Computed values

monoclinic Al2Ca4O11Si2 in #5, (20-1) surface plane, terminated by a half-occupied layer of Ca, with O beneath, from the bulk band edges by DFT-HSE06 => EA -0.21 eV
triclinic Cu3La8O16 in #1, (01-1) surface plane, O-terminated, with La and O beneath, from the bulk band edges by DFT-HSE06 => EA 3.63 eV
monoclinic Cu4Gd4Rb2S9 in #12, (001) surface plane, S-terminated, with Gd beneath, from the bulk band edges by DFT-r2SCAN => EA 3.97 eV
Ba3MoO6 in C2/m, (11-1) surface, ending in O over BaMoO2, from the bulk band edges by DFT-r2SCAN => EA 2.70 eV
Ba2Cd2Sb3 in C2/m, (001) surface, ending in Ba over Sb, from the bulk band edges by DFT-HSE06 => EA 2.77 eV
orthorhombic Ca4FeN4 in #73, (101) surface plane, terminated by a half-occupied layer of N, with CaN beneath, from the bulk band edges by DFT-HSE06 => EA 1.70 eV
rhombohedral MnO8Se2Sr in #148, (10-14) surface plane, O-terminated, with O and O beneath, from the bulk band edges by r2SCAN+U => EA 4.37 eV
cubic AlLiSi in #216, (100) surface plane, terminated by a half-occupied layer of LiAl, with Si beneath, from the bulk band edges by DFT-r2SCAN => EA 3.32 eV
trigonal Ca3S2Se in #164, (10-10) surface plane, terminated by Ca (out of CaS), with S (out of CaS) and CaSe beneath, from the bulk band edges by DFT-r2SCAN => EA 0.47 eV
monoclinic Ca3Ga2P4 in #15, (100) surface plane, Ga-terminated, with P beneath, from the bulk band edges by DFT-r2SCAN => EA 2.96 eV
cubic CoSSb in #198, (110) surface plane, terminated by 2 Sb, with CoSSb beneath, from the bulk band edges by DFT-HSE06 => EA 3.58 eV
triclinic MnNa2O7P2 in #2, (100) surface plane, O-terminated, with MnO beneath, from the bulk band edges by r2SCAN+U => EA 0.63 eV
rhombohedral BaF6Se in #166, (11-20) surface plane, terminated by 2 F, with BaSeF2 beneath, from the bulk band edges by DFT-HSE06 => EA 2.05 eV
α-Bi2Mg3, (0001) surface plane, Mg-terminated, with Bi beneath, from the bulk band edges by DFT-HSE06 => EA 3.22 eV
double perovskite InNbO6Sr2 in #14, (010) surface plane, O-terminated, with O beneath, from the bulk band edges by DFT-HSE06 => EA 2.43 eV
Y5GaS9 in P-1, (010) surface, ending in Y over Ga, from the bulk band edges by DFT-HSE06 => EA 2.38 eV
tetragonal CoIrMn2Si2Ti2 in #115, (101) surface plane, terminated by 2 Ti, with CoIr beneath, from the bulk band edges by DFT-HSE06 => EA 2.54 eV
rhombohedral ordered Mg0.5Cd0.5Te in #160, (10-14) surface plane, terminated by a half-occupied layer of MgCd, with 2 Te beneath, from the bulk band edges by r2SCAN+rVV10 => EA 4.24 eV
triclinic O7P2Sn2, (010) surface plane, terminated by a half-occupied layer of O, with Sn beneath, from the bulk band edges by DFT-r2SCAN => EA 3.32 eV
hexagonal Ca2CuP3Zn2 in #194, (11-20) surface plane, Ca2CuP3Zn2-terminated, with Ca2CuP3Zn2 beneath, from the bulk band edges by DFT-HSE06 => EA 2.89 eV
monoclinic C12H10O2PbS2 in #14, (101) surface plane, H-terminated, with a half-occupied layer of H4C2O2, 2 C and H beneath, from the bulk band edges by DFT-HSE06 => EA 3.49 eV
Bi12SiO20 in I23, (310) surface, ending in Bi (out of Bi2O3) over half a plane of O, 3 O, half a plane of O, O, BiO3 (out of Bi2O3) and Bi2O, from the bulk band edges by DFT-r2SCAN => EA 2.37 eV
triple perovskite Ba3Nb2NiO9, (10-11) surface plane, terminated by a half-occupied layer of NiO2, with BaO beneath, from the bulk band edges by r2SCAN+U => EA 2.23 eV
2H-CuO2Y in #194, (10-10) surface plane, CuO2-terminated, with 2 Y beneath, from the bulk band edges by DFT-HSE06 => EA 1.82 eV
Mg2B24C in P-4n2, (110) surface, ending in B over Mg, from the bulk band edges by DFT-r2SCAN => EA 1.75 eV
Ca3Ti2O7 in I4/mmm, (001) surface, ending in TiO2 over Ca, from the bulk band edges by DFT-r2SCAN => EA 3.90 eV
calcium-ferrite-type CaGa2O4 in Pnma, (001) surface, ending in O over O and 2 Ga, from the bulk band edges by DFT-r2SCAN => EA 1.52 eV
double perovskite Ba2NiO6W, (100) surface plane, terminated by a half-occupied layer of Ba, with O beneath, from the bulk band edges by r2SCAN+U => EA 0.34 eV
KAlH4P4O14 in P-1, (010) surface, ending in half a plane of KH2 over O, from the bulk band edges by r2SCAN+rVV10 => EA 0.07 eV
trigonal Mg2O3Zn in #164, (10-10) surface plane, terminated by O (out of MgO), with Mg (out of MgO) and ZnO beneath, from the bulk band edges by DFT-r2SCAN => EA 4.08 eV
orthorhombic LaSe3Y in #62, (100) surface plane, Se-terminated, with Se and La beneath, from the bulk band edges by DFT-HSE06 => EA 5.12 eV
tetragonal ordered InSb0.5P0.5 in #122, (101) surface plane, terminated by a half-occupied layer of Sb, with In beneath, from the bulk band edges by r2SCAN+rVV10 => EA 4.18 eV